Computed values

compound, symmetry, system, functional, remark, result
Ce-Sc-Ni-Bi compound CeScNi2Bi2, P-4m2, -, DFT-PBEsol, doubtful, density of states within about 0.2 eV of the Fermi level 1.297 states/eV per atom
MgSn3N4, I4/mmm, -, DFT-PBEsol, -, density of states within about 0.2 eV of the Fermi level 0.203 states/eV per atom
strontium gold boride (SrAu2B2), Fddd, -, SCAN, -, density of states within about 0.2 eV of the Fermi level 0.358 states/eV per atom
calcium iron bismuth oxide (CaFe2BiO6), R3, without spin polarization, DFT-PBEsol, -, density of states within about 0.2 eV of the Fermi level 1.275 states/eV per atom; energy relative to the ferromagnetic start 475.0 meV per Fe atom
InCdZn2Ca2Ba, R3m, -, LAK, -, density of states within about 0.2 eV of the Fermi level 0.571 states/eV per atom
Co-Pt-Pd compound Co2PtPd, Pmmm, -, SOGGA, -, density of states within about 0.2 eV of the Fermi level 1.142 states/eV per atom; mean Fermi velocity 3.077 10⁵ m/s; spin polarisation near the Fermi level -68.05 %; largest spin moment on one atom 1.841 μB; magnetocrystalline anisotropy (positive for an easy axis) 0.413 meV/atom; magnetocrystalline anisotropy per volume (positive for an easy axis) 5.227 MJ/m³
MoSrAsO2, P4/mmm, -, DFT-r2SCAN, -, density of states within about 0.2 eV of the Fermi level 0.344 states/eV per atom
D022 Al3Nb, I4/mmm, (110) in-plane biaxial strain of +2%, DFT-PBEsol, -, "density of states within about 0.2 eV of the Fermi level 0.170 states/eV per atom; mean Fermi velocity 2.861 10⁵ m/s; energy relative to the unstrained cell 12.68 meV/atom; mean in-plane stress, positive in tension 6.217 GPa"